Simulation summary

| Crystal | System | Functional | Remark | Result |
|---|---|---|---|---|
| ligand substitution in water (C₄H₄O₆²⁻ + [In(H₂O)₆]³⁺ ⇌ [In(C₄H₄O₆)(H₂O)₄]⁺ + 2 H₂O) | ligand, in any protonation state: L-tartrate | ωB97M-V/SMD//B3LYP-D4 with 12 explicit outer waters | this method missed its lab check; the method's mean absolute error on like measurements is 1.8 log units | decadic logarithm of the complexation constant at 25 °C 3.8; Δ_rG⦵(25 °C) -21.7 kJ mol⁻¹ |
| the aqueous equilibrium [Ga(C3H4N2)(H2O)5]³⁺ + C3H4N2 ⇌ [Ga(C3H4N2)2(H2O)4]³⁺ + H2O | ligand, in any protonation state: pyrazole | LC-ωPBE-D3(BJ)/SMD//B3LYP-D4 with no outer waters | the same calculation in ωB97M-V/SMD missed its lab check; the method's mean absolute error on like measurements is 8.8 log units | decadic logarithm of the complexation constant at 25 °C 4.4 |
| reaction [Ru(H₂O)₆]²⁺ + C₂H₃N₃ ⇌ [Ru(C₂H₃N₃)(H₂O)₅]²⁺ + H₂O in aqueous solution | ligand, in any protonation state: 1,2,4-triazole | r2SCAN-D4/SMD//B3LYP-D4 with no outer waters | the same calculation in ωB97M-V/SMD missed its lab check; the method's mean absolute error on like measurements is 8.8 log units | decadic logarithm of the complexation constant at 25 °C 10.6 |
| the aqueous equilibrium [Cr(H2O)6]³⁺ + C3H3N2⁻ ⇌ [Cr(C3H4N2)(OH)(H2O)4]²⁺ + H2O | ligand, in any protonation state: imidazole | ωB97M-V/SMD//B3LYP-D4 with no outer waters | this method missed its lab check; the method's mean absolute error on like measurements is 8.1 log units | decadic logarithm of the complexation constant at 25 °C 27.8; Δ_rG⦵(25 °C) -158.4 kJ mol⁻¹ |
| ligand substitution in water (C₇H₄O₃²⁻ + [Ru(H₂O)₆]³⁺ ⇌ [Ru(C₇H₄O₃)(H₂O)₄]⁺ + 2 H₂O) | ligand, in any protonation state: salicylate | ωB97M-V/SMD//B3LYP-D4 with no outer waters | this method missed its lab check; the method's mean absolute error on like measurements is 8.1 log units | decadic logarithm of the complexation constant at 25 °C 39.0; Δ_rG⦵(25 °C) -222.7 kJ mol⁻¹ |
| aqueous complex formation ([Mg(H₂O)₆]^2+ + HO₂^- = [Mg(HO₂)(H₂O)₅]^+ + H₂O) | ligand, in any protonation state: peroxide | PBE0-D3(BJ)/SMD//B3LYP-D4 with 12 explicit outer waters | the same calculation in ωB97M-V/SMD missed its lab check; the method's mean absolute error on like measurements is 2.2 log units | decadic logarithm of the complexation constant at 25 °C 3.2 |
| aqueous equilibrium [Ru(H2O)6]³⁺ + C6H5O7³⁻ ⇌ [Ru(C6H5O7)(H2O)3] + 3 H2O | ligand, in any protonation state: citrate | LC-ωPBE-D3(BJ)/SMD//B3LYP-D4 with no outer waters | the same calculation in ωB97M-V/SMD missed its lab check; the method's mean absolute error on like measurements is 8.8 log units | decadic logarithm of the complexation constant at 25 °C 42.6 |
| HO₂⁻ binding to [Ga(HO₂)₂(H₂O)₄]⁺ in water to give [Ga(HO₂)₃(H₂O)₂] with release of 2 H₂O | ligand, in any protonation state: peroxide | LC-ωPBE-D3(BJ)/SMD//B3LYP-D4 with no outer waters | the same calculation in ωB97M-V/SMD missed its lab check; the method's mean absolute error on like measurements is 8.8 log units | decadic logarithm of the complexation constant at 25 °C 16.7 |
| the aqueous equilibrium [Co(H2O)6]³⁺ + C6H5O7³⁻ ⇌ [Co(C6H5O7)(H2O)3] + 3 H2O | ligand, in any protonation state: citrate | r2SCAN-D4/SMD//B3LYP-D4 with no outer waters | the same calculation in ωB97M-V/SMD missed its lab check; the method's mean absolute error on like measurements is 8.8 log units | decadic logarithm of the complexation constant at 25 °C 48.8 |
| reaction [Mn(H₂O)₆]²⁺ + NH₂OH ⇌ [Mn(NH₂OH)(H₂O)₅]²⁺ + H₂O in aqueous solution | ligand, in any protonation state: hydroxylamine | LC-ωPBE-D3(BJ)/SMD//B3LYP-D4 with no outer waters | the same calculation in ωB97M-V/SMD missed its lab check; the method's mean absolute error on like measurements is 8.8 log units | decadic logarithm of the complexation constant at 25 °C 0.9 |
| conversion of aqueous [Ga(C₂H₄NO₂)(H₂O)₄]²⁺ to [Ga(C₂H₄NO₂)₂(H₂O)₂]⁺ with uptake of one C₂H₄NO₂⁻ and loss of 2 H₂O | ligand, in any protonation state: glycinate | r2SCAN-D4/SMD//B3LYP-D4 with 12 explicit outer waters | the same calculation in ωB97M-V/SMD missed its lab check; the method's mean absolute error on like measurements is 1.9 log units | decadic logarithm of the complexation constant at 25 °C 7.7 |
| reaction [Pb(NH₃)₃(H₂O)₂]²⁺ + NH₃ ⇌ [Pb(NH₃)₄(H₂O)]²⁺ + H₂O in aqueous solution | - | LC-ωPBE-D3(BJ)/SMD//B3LYP-D4 with no outer waters | the same calculation in ωB97M-V/SMD missed its lab check; the method's mean absolute error on like measurements is 8.8 log units | decadic logarithm of the complexation constant at 25 °C 0.9 |
| reaction [Ru(NH₂OH)(H₂O)₅]³⁺ + NH₂OH ⇌ [Ru(NH₂OH)₂(H₂O)₄]³⁺ + H₂O in aqueous solution | ligand, in any protonation state: hydroxylamine | ωB97M-V/SMD//B3LYP-D4 with no outer waters | this method missed its lab check; the method's mean absolute error on like measurements is 8.1 log units | decadic logarithm of the complexation constant at 25 °C 8.7; Δ_rG⦵(25 °C) -49.4 kJ mol⁻¹ |
| reaction [In(NH₃)₅(H₂O)]³⁺ + NH₃ ⇌ [In(NH₃)₆]³⁺ + H₂O in aqueous solution | - | ωB97M-V/SMD//B3LYP-D4 with 12 explicit outer waters plus a DLPNO-CCSD(T) correction found without them | the same calculation in ωB97M-V/SMD missed its lab check; the method's mean absolute error on like measurements is 2.3 log units | decadic logarithm of the complexation constant at 25 °C 1.9 |
| [Ga(H₂O)₆]³⁺ + CH₃O₃S⁻ ⇌ [Ga(CH₃O₃S)(H₂O)₅]²⁺ + H₂O in water | ligand, in any protonation state: methanesulfonate | PBE0-D3(BJ)/SMD//B3LYP-D4 with no outer waters | the same calculation in ωB97M-V/SMD missed its lab check; the method's mean absolute error on like measurements is 8.8 log units | decadic logarithm of the complexation constant at 25 °C 5.3 |
| reaction [Ga(H₂O)₆]³⁺ + C₂H₄N₄ ⇌ [Ga(C₂H₄N₄)(H₂O)₅]³⁺ + H₂O in aqueous solution | ligand, in any protonation state: 3-amino-1,2,4-triazole | ωB97M-V/SMD//B3LYP-D4 with no outer waters | this method missed its lab check; the method's mean absolute error on like measurements is 8.1 log units | decadic logarithm of the complexation constant at 25 °C 3.5; Δ_rG⦵(25 °C) -20.2 kJ mol⁻¹ |
| aqueous complex formation ([Pt(H₂O)₄]^2+ + C₃H₃N₂^- = [Pt(C₃H₄N₂)(OH)(H₂O)₂]^+ + H₂O) | ligand, in any protonation state: imidazole | ωB97M-V/SMD//B3LYP-D4 with 12 explicit outer waters | this method missed its lab check; the method's mean absolute error on like measurements is 1.8 log units | decadic logarithm of the complexation constant at 25 °C 26.0; Δ_rG⦵(25 °C) -148.5 kJ mol⁻¹ |
| the aqueous equilibrium [Al(HO2)(H2O)5]²⁺ + HO2⁻ ⇌ [Al(HO2)2(H2O)4]⁺ + H2O | ligand, in any protonation state: peroxide | PBE0-D3(BJ)/SMD//B3LYP-D4 with no outer waters | the same calculation in ωB97M-V/SMD missed its lab check; the method's mean absolute error on like measurements is 8.8 log units | decadic logarithm of the complexation constant at 25 °C 16.5 |
| the aqueous equilibrium [Fe(H2O)6]³⁺ + CN⁻ ⇌ [Fe(CN)(H2O)5]²⁺ + H2O | ligand, in any protonation state: cyanide | LC-ωPBE-D3(BJ)/SMD//B3LYP-D4 with no outer waters | the same calculation in ωB97M-V/SMD missed its lab check; the method's mean absolute error on like measurements is 8.8 log units | decadic logarithm of the complexation constant at 25 °C 14.3 |
| the aqueous equilibrium [Co(H2O)6]²⁺ + C5H5N ⇌ [Co(C5H5N)(H2O)5]²⁺ + H2O | ligand, in any protonation state: pyridine | PBE0-D3(BJ)/SMD//B3LYP-D4 with 12 explicit outer waters | the same calculation in ωB97M-V/SMD missed its lab check; the method's mean absolute error on like measurements is 2.2 log units | decadic logarithm of the complexation constant at 25 °C 5.6 |
| C₃H₆NO₃⁻ binding to [Cu(H₂O)₄]⁺ in water to give [Cu(C₃H₆NO₃)(H₂O)₂] with release of 2 H₂O | ligand, in any protonation state: L-serinate | r2SCAN-D4/SMD//B3LYP-D4 with no outer waters | the same calculation in ωB97M-V/SMD missed its lab check; the method's mean absolute error on like measurements is 8.8 log units; a structure keeps a stray imaginary mode | decadic logarithm of the complexation constant at 25 °C 11.6 |
| the aqueous equilibrium [Ga(H2O)6]³⁺ + C4H5NO4²⁻ ⇌ [Ga(C4H5NO4)(H2O)3]⁺ + 3 H2O | ligand, in any protonation state: iminodiacetate | ωB97M-V/C-PCM//B3LYP-D4 with no outer waters | the same calculation in ωB97M-V/SMD missed its lab check | decadic logarithm of the complexation constant at 25 °C 49.0 |
| aqueous complex formation ([Ce(HO₂)₂(H₂O)₅]^2+ + HO₂^- = [Ce(HO₂)₃(H₂O)₄]^+ + H₂O) | ligand, in any protonation state: peroxide | r2SCAN-D4/SMD//B3LYP-D4 with no outer waters | the same calculation in ωB97M-V/SMD missed its lab check; the method's mean absolute error on like measurements is 8.8 log units | decadic logarithm of the complexation constant at 25 °C 21.9 |
| NO₃⁻ binding to [Sc(H₂O)₇]³⁺ in water to give [Sc(NO₃)(H₂O)₅]²⁺ with release of 2 H₂O | ligand, in any protonation state: nitrate | ωB97M-V/SMD//B3LYP-D4 with 12 explicit outer waters plus a DLPNO-CCSD(T) correction found without them | the same calculation in ωB97M-V/SMD missed its lab check; the method's mean absolute error on like measurements is 2.3 log units; a species may have a lower form | decadic logarithm of the complexation constant at 25 °C 4.9 |